* SnGe2O6 [C2/c], Sn-site Sb, 1 in 4: DFT-r2SCAN a-axis lattice constant 10.02 angstrom, cell parameter along the b axis 9.118 angstrom, lattice parameter c 5.615 angstrom, mean dopant-site bond length (CN = 6) 2.113 angstrom, per-atom volume change ΔV/V_0 1.059 %
* Al5GaSe3S3, sheet: DFT-PBEsol highest Γ-point phonon frequency of the simulation cell 478.6 cm⁻¹, mixing enthalpy ΔH_mix with respect to Ga2SeS and Al2SeS in the same 2D structure -3.135 meV atom⁻¹
* Mo3NbV2S12, 2D form: DFT-r2SCAN formation energy per atom -1.0 eV per atom
* monteponite (cadmium oxide), (001) facet, 9.4 Å film: DFT-r2SCAN electron affinity χ 4.7 eV
* Pt5NiGe3Si [Amm2], Ge-site As (7-fold site), 1 in 9: DFT-PBE density of states N(E) averaged over approximately E_F ± 0.4 eV 0.407 states/eV per atom
* TaCo2Ag [Fm-3m]: DFT-PBE mean Fermi speed 3.318 10⁵ m/s
* HfZrSn4S12, 2D form: LAK (remark: doubtful: it includes the strain energy of another functional's geometry) mixing enthalpy ΔH_mix with respect to HfSn2S6 and ZrSn2S6 in the same 2D structure 0.064 meV atom⁻¹
* ZrSiC2(11-20) slab [P3m1], 4.9 Å film: DFT-PBEsol work function Φ 3.5 eV
* α-nickel(II) sulfide(11-20) slab [P6_3/mmc], 6.8 Å film: DFT-r2SCAN (remark: doubtful: it includes the strain energy of another functional's geometry) surface energy per unit area 0.3 J/m2
* PdPt3 [Pm-3m]: DFT-PBE (remark: doubtful) density of states N(E) averaged over approximately E_F ± 0.4 eV 1.561 states/eV per atom, mixing energy relative to Pt and Pd in the Fm-3m structure -23.25 meV atom⁻¹
* tetragonal gadolinium dicarbide(110) slab, 10.4 Å film: r2SCAN+rVV10 (remark: not the ground state) magnetization M 2.3 μB/atom
* Cd2Sn2GeO8 [P-1], Sn-site Cr, 1 in 4: DFT-PBEsol (remark: doubtful: it relaxed to a cell whose proportions differ from the given one's by over 8%) total spin magnetic moment of the cell 1.924 μB, maximum local spin moment 1.849 μB